Simulation summary

Compound & Symmetry & Case & Method & Remark & Result \\
\hline
zinc-blende indium(III) phosphide & #216 & nickel interstitial migration, path: the lowest for long-range travel, charge 0 & PBEsol & the same calculation in r2SCAN missed its lab check & migration volume (positive if pressure raises the barrier) -1.4 Å³; slope of the migration barrier with tensile biaxial strain in the (001) plane 5 meV/%; slope of the migration barrier with tensile strain under uniaxial stress along [110] (minimum over orientations) -22 meV/%; slope of the migration barrier with tensile strain under uniaxial stress along [110] (maximum over orientations) 28 meV/% \\
bcc tungsten & - & vacancy-assisted diffusion of substitutional niobium on tungsten sites, path: the lowest for long-range travel & r²SCAN & the same calculation in PBEsol missed its lab check & migration volume (positive if pressure raises the barrier) 0.8 Å³; slope of the migration barrier with tensile biaxial strain in the (110) plane (minimum over orientations) -75 meV/%; slope of the migration barrier with tensile biaxial strain in the (110) plane (maximum over orientations) 45 meV/%; slope of the migration barrier with tensile strain under uniaxial stress along [100] (minimum over orientations) -9 meV/%; slope of the migration barrier with tensile strain under uniaxial stress along [100] (maximum over orientations) -4 meV/% \\
alpha-quartz germania & - & antimony interstitial migration, path: the lowest for long-range travel along one line, charge +3 & r²SCAN & a rival form or path lies close; not checked against measurements & migration volume (positive if pressure raises the barrier) 3.9 Å³; slope of the migration barrier with tensile biaxial strain in the (001) plane -27 meV/%; slope of the migration barrier with tensile strain under uniaxial stress along [100] (minimum over orientations) -24 meV/%; slope of the migration barrier with tensile strain under uniaxial stress along [100] (maximum over orientations) 0 meV/% \\
Ta & Im-3m & Zn migration by the vacancy mechanism, path: the lowest for long-range travel, on Ta's site, paired with a vacancy of Ta & r²SCAN & a rival form or path lies close; the same calculation in PBEsol missed its lab check & migration volume (positive if pressure raises the barrier) 0.3 Å³; slope of the migration barrier with tensile biaxial strain in the (110) plane (minimum over orientations) -37 meV/%; slope of the migration barrier with tensile biaxial strain in the (110) plane (maximum over orientations) 33 meV/%; slope of the migration barrier with tensile strain under uniaxial stress along [100] -1 meV/% \\
cubic Sc2O3 & Ia-3 & K migration by the interstitial mechanism, path: the lowest for long-range travel, charge +1 & r²SCAN & a rival form or path lies close; not checked against measurements & migration volume (positive if pressure raises the barrier) 5.5 Å³; slope of the migration barrier with tensile biaxial strain in the (001) plane (minimum over orientations) -173 meV/%; slope of the migration barrier with tensile biaxial strain in the (001) plane (maximum over orientations) 15 meV/%; slope of the migration barrier with tensile strain under uniaxial stress along [110] (minimum over orientations) -93 meV/%; slope of the migration barrier with tensile strain under uniaxial stress along [110] (maximum over orientations) 36 meV/% \\
rhombohedral LaAlO3 & R-3c & In migration by the interstitial mechanism, path: the lowest for long-range travel within one plane, charge +1 & HSE06 & rough, as the host's stress is far from linear; depends on the cell's size; a rival form or path lies close; not checked against measurements & migration volume (positive if pressure raises the barrier) 6.0 Å³; slope of the migration barrier with tensile biaxial strain in the (001) plane -273 meV/%; slope of the migration barrier with tensile strain under uniaxial stress along [100] (minimum over orientations) -328 meV/%; slope of the migration barrier with tensile strain under uniaxial stress along [100] (maximum over orientations) 83 meV/% \\
wurtzite beryllia & #186 & vacancy-assisted diffusion of substitutional chlorine on oxygen sites, path: the lowest for long-range travel within one plane, charge +1 & PBEsol & a rival form or path lies close; not checked against measurements & migration volume (positive if pressure raises the barrier) 4.7 Å³; slope of the migration barrier with tensile biaxial strain in the (001) plane -119 meV/%; slope of the migration barrier with tensile strain under uniaxial stress along [100] (minimum over orientations) -98 meV/%; slope of the migration barrier with tensile strain under uniaxial stress along [100] (maximum over orientations) 19 meV/% \\
zinc-blende ZnS & #216 & chlorine interstitial migration, path: the lowest for long-range travel, charge +1 & r²SCAN & a rival form or path lies close; not checked against measurements & migration volume (positive if pressure raises the barrier) -1.0 Å³; slope of the migration barrier with tensile biaxial strain in the (001) plane (minimum over orientations) -27 meV/%; slope of the migration barrier with tensile biaxial strain in the (001) plane (maximum over orientations) 65 meV/%; slope of the migration barrier with tensile strain under uniaxial stress along [110] (minimum over orientations) -14 meV/%; slope of the migration barrier with tensile strain under uniaxial stress along [110] (maximum over orientations) 36 meV/% \\
bixbyite yttria & - & vacancy-assisted diffusion of substitutional indium on yttrium sites, path: the lowest for long-range travel, charge -3 & HSE06 & a rival form or path lies close; not checked against measurements & migration volume (positive if pressure raises the barrier) 0.1 Å³; slope of the migration barrier with tensile biaxial strain in the (001) plane (minimum over orientations) -121 meV/%; slope of the migration barrier with tensile biaxial strain in the (001) plane (maximum over orientations) 128 meV/%; slope of the migration barrier with tensile strain under uniaxial stress along [110] (minimum over orientations) -116 meV/%; slope of the migration barrier with tensile strain under uniaxial stress along [110] (maximum over orientations) 84 meV/% \\
wurtzite zinc(II) oxide & - & gold interstitial migration, path: the lowest for long-range travel, charge +1 & HSE06 & a rival form or path lies close; not checked against measurements & migration volume (positive if pressure raises the barrier) -0.3 Å³; slope of the migration barrier with tensile biaxial strain in the (001) plane -41 meV/%; slope of the migration barrier with tensile strain under uniaxial stress along [100] (minimum over orientations) -26 meV/%; slope of the migration barrier with tensile strain under uniaxial stress along [100] (maximum over orientations) 2 meV/% \\
disilicon dinitride oxide (Si2N2O) & #36 & cobalt interstitial migration, path: the lowest for long-range travel along one line, charge 0 & HSE06 & a rival form or path lies close; not checked against measurements & migration volume (positive if pressure raises the barrier) 1.1 Å³ \\
C & Fd-3m & Pt migration by the interstitial mechanism, path: the lowest for long-range travel, charge 0 & PBEsol & a rival form or path lies close; the same calculation in r2SCAN missed its lab check & migration volume (positive if pressure raises the barrier) 1.0 Å³; slope of the migration barrier with tensile biaxial strain in the (001) plane (minimum over orientations) -221 meV/%; slope of the migration barrier with tensile biaxial strain in the (001) plane (maximum over orientations) 136 meV/%; slope of the migration barrier with tensile strain under uniaxial stress along [110] (minimum over orientations) -250 meV/%; slope of the migration barrier with tensile strain under uniaxial stress along [110] (maximum over orientations) 182 meV/% \\